First-principles data

ωB97M-V//ωB97X-D3(BJ) gives the gas-phase dissociation AlMe(PH3)⁺ → AlMe⁺ + PH3 (remark: not checked against measurements) a dissociation energy at 0 K of 1.08 eV.

ωB97M-V//ωB97X-D3(BJ) gives the gas-phase dissociation TaMe3⁻ → TaMe2⁻ + CH3 (remark: not checked against measurements; a ground state's spin is unsure) a dissociation energy at 0 K of 2.88 eV.

ωB97M-V//ωB97X-D3(BJ) gives the gas-phase dissociation Zn(NHtBu)⁺ → Zn⁺ + NHtBu (remark: not checked against measurements; the ion is at best metastable) a dissociation energy at 0 K of 2.77 eV.

ωB97M-V//ωB97X-D3(BJ) predicts that the gas-phase dissociation c-C4HF7⁺ (rearranged) → C4HF6⁺ (SMILES F[C]1C(F)C(F)(F)C1(F)F) + F (parent molecule: heptafluorocyclobutane) (remark: not checked against measurements) has a dissociation energy at 0 K of 3.36 eV.

ωB97M-V//ωB97X-D3(BJ) gives F⁺ elimination from RuOF3⁺ in vacuum to yield RuOF2 (remark: not checked against measurements) a dissociation energy at 0 K of 9.21 eV.

ωB97M-V//ωB97X-D3(BJ) predicts that the gas-phase dissociation SeEt2⁺ → SeEt + C2H5⁺ (remark: not checked against measurements) has a dissociation energy at 0 K of 2.56 eV.

ωB97M-V//ωB97X-D3(BJ) predicts that the gas-phase dissociation LaH(OMe)2⁻ → LaH(OMe)⁻ + OCH3 (remark: not checked against measurements) has a dissociation energy at 0 K of 4.57 eV.

ωB97M-V//ωB97X-D3(BJ) gives the gas-phase dissociation MeNH2⁺ → NHMe + H⁺ (parent molecule: methylamine) (remark: not checked against measurements) a dissociation energy at 0 K of 8.72 eV.

ωB97M-V//ωB97X-D3(BJ) gives the gas-phase fragmentation of precursor ion BBr3(CO)⁺ to product ion BBr3⁺ and neutral CO (remark: not checked against measurements) a dissociation energy at 0 K of 0.57 eV.

ωB97M-V//ωB97X-D3(BJ) gives the gas-phase dissociation CH2=CF⁻ → CF + CH2⁻ (parent molecule: 1-fluorovinyl radical) (remark: not checked against measurements) a dissociation energy at 0 K of 6.25 eV.

ωB97M-V//ωB97X-D3(BJ) predicts that the gas-phase dissociation AsH2(NEt2)⁺ → AsH2⁺ + NEt2 (remark: not checked against measurements; the ion is at best metastable) has a dissociation energy at 0 K of 3.95 eV.

ωB97M-V//ωB97X-D3(BJ) predicts that the gas-phase dissociation NEt⁺ (rearranged) → CH3CHN⁺ (rearranged) + H (parent molecule: ethylnitrene) (remark: not checked against measurements) has a dissociation energy at 0 K of 0.81 eV.